PET-OMAD-S (machine-learned potential) predicts that Ag2PdSn in P21/m (+4.5% shear strain between [010] and [100]) has a strain energy E<sub>s</sub> of 1.197 meV per atom and a shearing stress (τ) of 0.526 GPa.
r²SCAN gives Zn<sub>5</sub>In<sub>2</sub>S<sub>8</sub> in I-4m2 (uniaxial strain ∥ [110]: +1.6%, transverse dimensions constant) a harmonic mean of the directional hole effective masses of 0.574 mₑ.
r²SCAN predicts that orthorhombic BeSiN<sub>2</sub> (-2.4% uniaxial deformation along [010]) has a calculated minimum vertical band gap of 5.917 eV.
HSE predicts that Au2MgGeS4 in Pmn21 has a calculated energy gap of 2.26 eV.
HSE predicts that ScAg<sub>2</sub>InS<sub>4</sub> in P2/m (cell parameters taken from ScAg<sub>2</sub>BiS<sub>4</sub>) has a strong optical absorption onset E<sub>onset</sub> at 10 μm⁻¹ of 2.883 eV, a reflectance at 589 nm of 24.70 %, a real part of the complex refractive index at 589 nm of 2.970, an optical extinction coefficient at a wavelength of 589 nm of 0.124, a real part of the complex refractive index at 193 nm of 1.776 and an optical extinction coefficient at a wavelength of 193 nm of 1.946.
r²SCAN gives Al8P5As3 in Amm2 (Amm2 order with 38% unlike pairs) a formation energy of -0.70 eV atom⁻¹.
DFT-LDA gives cubic perovskite BaBiO<sub>3</sub> a reflectance at 589 nm of 8.953 %, a real part of the complex refractive index at 589 nm of 1.801, an optical extinction coefficient at a wavelength of 589 nm of 0.259, a real part of the complex refractive index at 193 nm of 2.224 and an optical extinction coefficient at a wavelength of 193 nm of 1.450.
r²SCAN gives TaSi<sub>6</sub>C<sub>3</sub>Ge<sub>4</sub> in R3m a volume per atom of 16.6 A^3/atom.
GGA-PBEsol predicts that WRu2Ni in P4/mmm has a volume per atom of 13.2 A^3/atom.
GGA-PBEsol gives MnZn<sub>2</sub> in P4/mmm (remark: not the ground state) a volume per atom of 16.1 A^3/atom.
r2SCAN+rVV10 predicts that Au<sub>3</sub>Ag<sub>6</sub>In<sub>2</sub> in C2/m has a volume per atom of 17.7 A^3/atom.
r2SCAN+rVV10 predicts that GeSn<sub>3</sub>S<sub>7</sub>Te in P3m1 has a volume per atom of 23.2 A^3/atom.
vdW-DF-cx predicts that Al<sub>2</sub>TaC<sub>2</sub> in Imm2 has a calculated energy gap of 0.00 eV.
HSE gives NiZnCl6 in R-3 (on the lattice of NiCuCl6) a calculated energy gap of 1.23 eV.
HSE gives Li3CuF6 in R3 a max. atomic spin moment m<sub>s</sub> of 1.214 Bohr magnetons.
r²SCAN gives LaSiNbO<sub>6</sub> in P-31c an average electron effective mass of 1.44 mₑ.
Measurements on unstrained URhAl (ZrNiAl type, P-62m) find a = 6.965, c = 4.019 Å. GGA-PBEsol gives URhAl in P-62m (+0.75% uniaxial strain along [0001]) an a-axis lattice constant of 6.687 Å, a cell length c of 4.165 Å, a mass per unit volume of 11.36 g/cc, a mean nearest-neighbour distance of 2.694 Å, a d<sub>min</sub>(Al–first shell) of 2.609 Å and a longest center-to-vertex distance in the Al coordination polyhedron of 3.238 Å.
r²SCAN predicts that GeSi<sub>4</sub>C<sub>4</sub>Sn in Cm has a formation energy of 0.19 eV atom⁻¹.
MVS predicts that LaPdAuSn<sub>2</sub> in P4/nmm (+0.75% uniaxial deformation along [110]) has an electronic DOS in a window of about ±0.2 eV centered on the Fermi energy of 0.374 states/eV per atom.
HSE gives HfZr<sub>2</sub>CoNi<sub>2</sub>Al<sub>3</sub> in Amm2 ((001) in-plane biaxial strain of +2%, no out-of-plane cell relaxation) an electronic DOS in a window of about ±0.2 eV centered on the Fermi energy of 0.479 states/eV per atom, a strain energy E<sub>s</sub> of 12.27 meV per atom and an average in-plane stress (tensile positive) of 6.086 GPa.
r²SCAN gives YAl<sub>3</sub>B<sub>2</sub>N<sub>6</sub> in P3m1 (at 10 GPa) a volume per atom of 9.5 A^3/atom.
LDA+SOC gives Pt<sub>4</sub>S in P-42<sub>1</sub>c (at 10 GPa) an electronic DOS in a window of about ±0.2 eV centered on the Fermi energy of 0.485 states/eV per atom.
SevenNet-0 (machine-learned potential) gives Mn2CoN in P-6m2 (remark: without LO-TO splitting) a highest phonon wavenumber at q = 0 (without LO–TO splitting) of 608 cm-1.
r²SCAN gives NdCuSi in P4/nmm an electronic DOS in a window of about ±0.2 eV centered on the Fermi energy of 1.051 states/eV per atom, a spin polarisation of the electronic states near the Fermi level of 73.28 % and a max. atomic spin moment m<sub>s</sub> of 2.840 Bohr magnetons.